First-principles data

compound, symmetry, system, method, remark, hole eff. mass (directional harmonic avg.) [m_0]
Ta2NbVO10, Pm, -1% biaxial strain in the (100) plane, DFT (PBE), doubtful, 3.413